Computed values

[DFT (PBE)] wurtzite SiGe (P63mc), (11-20) surface, 11.9 Å film, hydrogen-capped: surface energy relative to the bulk and H2 molecules = 0.244 J/m²